Simulation summary

Q: What does WC give for a nanosheet of manganese iodide MnI2 (P-3m1, #164) (thickness of 2 layers) (remark: not the ground state)?
A: The magnetic moment is 1.67 μ_B/atom.

Q: What does PBE give for the (001) surface of PdNi (Pmmn) (10.8 Å film)?
A: The magnetic moment is 0.56 μ_B/atom.